DFT results

chalcopyrite CdSiP<sub>2</sub> by r2SCAN -> band gap pressure coefficient -28.6 meV/GPa, computed derivative of the band gap with respect to ln V 2.38 eV, computed slope of the minimum direct gap vs. ln(V/V<sub>0</sub>) 2.38 eV, bulk modulus (K) 83.1 GPa [experimental value: pressure slope of the gap = -7 meV/GPa (chalcopyrite, pseudodirect gap, absorption), bulk modulus = 97 GPa (chalcopyrite)]
D019 CrCo3 [P63/mmc] by r2SCAN -> formation enthalpy 0.1 eV/atom
C4H8CdO6 [P21/c] by r2SCAN+rVV10 -> stiffness coefficient c<sub>11</sub> 53.0 GPa, stiffness coefficient c<sub>12</sub> 28.0 GPa, stiffness coefficient c<sub>13</sub> 24.2 GPa, stiffness coefficient c<sub>22</sub> 40.3 GPa, stiffness coefficient c<sub>23</sub> 14.9 GPa, stiffness coefficient c<sub>33</sub> 27.6 GPa
Y<sub>4</sub>PBr<sub>6</sub> [No. 55] by r2SCAN+rVV10 -> Y 4d PDOS per atom integrated over occupied states 1.9, yttrium 4d band centre (filled states only, Fermi level at zero) -3.50 eV, P 3p PDOS per atom integrated over occupied states 3.8, phosphorus 3p band centre (filled states only, Fermi level at zero) -3.70 eV, Br 4p PDOS per atom integrated over occupied states 5.3, bromine 4p band centre (filled states only, Fermi level at zero) -5.32 eV
CaLaAl [No. 194] by r2SCAN -> imaginary dielectric function ε<sub>2</sub> (interband only) at 3 eV 8.2, imaginary dielectric function ε<sub>2</sub> (interband only) at 5 eV 6.0
CrRh<sub>3</sub>As<sub>4</sub> [No. 6] by r2SCAN -> stiffness coefficient c<sub>11</sub> 228 GPa, stiffness coefficient c<sub>12</sub> 108 GPa, stiffness coefficient c<sub>13</sub> 105 GPa, stiffness coefficient c<sub>22</sub> 217 GPa, stiffness coefficient c<sub>23</sub> 99.6 GPa, stiffness coefficient c<sub>33</sub> 212 GPa
CsPmSnS3 [P21/m], 119Sn Mössbauer spectrum by r2SCAN+rVV10 -> isomeric shift of Sn referred to CaSnO<sub>3</sub> or SnO<sub>2</sub> 2.80 mm/s, Mössbauer quadrupole splitting of tin 1.11 mm/s, electric field gradient (EFG) V<sub>zz</sub> at tin nuclei -13.4 ×10²¹ V/m², asymmetry parameter of the electric field gradient at Sn 0.01
(NH<sub>4</sub>)<sub>2</sub>TiF<sub>6</sub> [No. 164] by r2SCAN+rVV10 -> electric field gradient (EFG) V<sub>zz</sub> at nitrogen nuclei 0.42 ×10²¹ V/m², asymmetry parameter of the electric field gradient at N 0.00, magnitude of the N quadrupole coupling constant 0.208 MHz, highest zero-field quadrupole resonance frequency of the N nuclei 0.156 MHz, electric field gradient (EFG) V<sub>zz</sub> at titanium nuclei 0.67 ×10²¹ V/m², asymmetry parameter of the electric field gradient at Ti 0.00
HfCr6P4 [P-6m2] by r2SCAN -> compression modulus 135 GPa
C<sub>12</sub>H<sub>8</sub>CoN<sub>4</sub>O<sub>2</sub> [No. 14] by r2SCAN+rVV10 -> V/N 10 Å³ per atom
α-CeIr<sub>2</sub>Si<sub>2</sub> by r2SCAN -> DOS at E<sub>F</sub> with SOC 0.57 per eV per atom
CsInGeCl6 [P312] by r2SCAN + spin-orbit coupling -> hole-band spin splitting 6 meV, spin splitting of the conduction band 0.00 meV
SrMgZn [No. 14] by r2SCAN -> NN Zn–Zn separation 2.75 Å, nearest-neighbour Mg–Zn distance 2.87 Å, nearest-neighbour Sr–Zn distance 3.25 Å
RbKPbBr<sub>4</sub> [No. 107] by r2SCAN+rVV10 -> E(VB) − E(VB−1) 1.09 eV
ZrPtGa [P-62m] by r2SCAN -> imaginary dielectric function ε<sub>2</sub> (interband only) at 0.5 eV 4.1, imaginary dielectric function ε<sub>2</sub> (interband only) at 0.75 eV 10, imaginary dielectric function ε<sub>2</sub> (interband only) at 1 eV 22, imaginary dielectric function ε<sub>2</sub> (interband only) at 1.25 eV 25, imaginary dielectric function ε<sub>2</sub> (interband only) at 1.5 eV 21, imaginary dielectric function ε<sub>2</sub> (interband only) at 2 eV 26
Al<sub>2</sub>Sn<sub>2</sub>Se<sub>5</sub> [No. 12] by r2SCAN+rVV10 -> V/N 29 Å³ per atom
Ga<sub>2</sub>AlN<sub>3</sub> [No. 44] by r2SCAN -> N 2p PDOS per atom integrated over occupied states 4.4, occupied N 2p band center relative to the valence band maximum -2.61 eV
MgNiP [Pnma] by r2SCAN -> magnitude of the Ni quadrupole coupling constant 12.7 MHz, highest zero-field quadrupole resonance frequency of the Ni nuclei 6.41 MHz, electric field gradient (EFG) V<sub>zz</sub> at phosphorus nuclei 0.69 ×10²¹ V/m², asymmetry parameter of the electric field gradient at P 0.30
RbCu2UBr8 [P-1, triclinic] by r2SCAN+U -> formation enthalpy -1.1 eV/atom
CsBa2Zn2F9 [R3m] by r2SCAN -> V/N 15 Å³ per atom
Ce<sub>7</sub>TcBr<sub>12</sub> [No. 148] by r2SCAN+U -> Ce 5d PDOS at E<sub>F</sub> (states/eV/Ce atom) 0.47, Ce 4f PDOS at E<sub>F</sub> (states/eV/Ce atom) 0.59, Tc 4d PDOS at E<sub>F</sub> (states/eV/Tc atom) 0.028, Br 4p PDOS at E<sub>F</sub> (states/eV/Br atom) 0.027
Bi<sub>2</sub>ZnO<sub>6</sub> [No. 136] by r2SCAN -> lightness (L*) 53, a* value 1, colour coordinate b* -1, CIE 1976 a,b chroma 2
SrAg2MnBr8 [P2/m] by r2SCAN+U+rVV10 -> mean net atomic charge of Ag from Bader analysis 0.62 e, mean net atomic charge of Sr from Bader analysis 1.58 e, mean net atomic charge of Mn from Bader analysis 1.39 e, mean net atomic charge of Br from Bader analysis -0.53 e
LaScO<sub>2</sub>Te [No. 63] by r2SCAN -> E(VB) − E(VB−1) 0.06 eV
CaCuNiF<sub>6</sub> [No. 102] by r2SCAN+U -> formation enthalpy -2.8 eV/atom
Ba<sub>3</sub>IrO<sub>6</sub> [No. 12] by r2SCAN -> largest sphere-integrated spin magnetic moment 1.19 Bohr magnetons
TiMoZn<sub>2</sub> [No. 123] by r2SCAN -> plasma frequency 4.19 eV, root-mean-square Fermi velocity 4.41 ×10⁵ m/s, product of electrical resistivity ρ and carrier mean free path λ 13.3 ×10⁻¹⁶ Ω m², lowest free-carrier plasma energy 2.98 eV, maximum plasma energy ħω_p 4.68 eV, ρλ product along the best axis 11.3 ×10⁻¹⁶ Ω m²
KLaSiS4 [P21] by r2SCAN+rVV10 -> formation enthalpy -1.7 eV/atom
Y<sub>2</sub>NiPtO<sub>6</sub> [No. 14] by r2SCAN+U -> effective density of states at the valence band edge at room temperature 3.9e+19 cm^-3, VB1–VB2 splitting in the spin channel of the VBM 0.00 eV, energy distance to the opposite-spin VBM 0.19 eV
Rb<sub>2</sub>NpI<sub>5</sub>Cl [No. 107] by r2SCAN+U -> formation enthalpy -1.6 eV/atom
Cs<sub>5</sub>BiO [No. 71] by r2SCAN+rVV10 shifted to the HSE06 gap -> refractive index n<sub>a</sub> at 589 nm 3.06, RI at 589 nm (along b) 2.36, refractive index n in the crystallographic c direction at λ = 589 nm 3.36
CrV(PO<sub>4</sub>)<sub>2</sub>F<sub>2</sub> [No. 2] by r2SCAN+U -> m<sub>h</sub>* at 6° from [1−1−1] 1.1 m_e, hole mass m<sub>h</sub> at 11° off the b-axis 1.9 m_e, m<sub>h</sub> at 27° to the (100) plane normal 34 m_e